According to LDA, KNbSe3 (space group R3m, #160) (remark: without LO-TO splitting) has a maximum zone-center phonon frequency (no LO-TO splitting) of 253 cm-1.

According to PBE+D3(BJ), AlBNAs (space group P-6m2) (remark: without LO-TO splitting) has a maximum zone-center phonon frequency (no LO-TO splitting) of 949 cm-1.

At the bond-order (force field) level, CdZnTe2 (space group P3m1, #156) (-1.6% equibiaxial strain in (0001)) (remark: without LO-TO splitting) shows a maximum zone-center phonon frequency (no LO-TO splitting) of 231 cm-1.

According to MACE-MPA-0 (machine-learned potential), CuAlCr2Se6 (space group R3, #146) (remark: without LO-TO splitting) has a maximum zone-center phonon frequency (no LO-TO splitting) of 250 cm-1.